PBEsol on HSE06 geometries predicts that Sc at an interstitial site (Scᵢ) in diamond cubic Si (charge 0, spin 3/2, about Td symmetry, nucleus: Sc with 10 Si at 2.50 to 2.79 Å, part of the defect and with the most spin) (remark: transition-metal guests' couplings missed their lab check; the ground state is unsure; sensitive to the k-mesh; the orbital term is left out, and may be large) has a scandium-45 isotropic hyperfine constant of -8.22 MHz and a (A∥ − a_iso)/2 for the ⁴⁵Sc nucleus of 0.00 MHz.
HSE06 gives Sc on Hf's site in monoclinic HfO2 in P21/c (charge 0, spin 1/2, about C1 symmetry, nucleus: Sc with 7 O at 2.05 to 2.33 Å, part of the defect, 2.19 Å from the atom with the most spin) (remark: transition-metal guests' couplings missed their lab check; a lower, rearranged state exists) a scandium-45 isotropic hyperfine constant of -11.9 MHz and a (A∥ − a_iso)/2 for the ⁴⁵Sc nucleus of -0.29 MHz.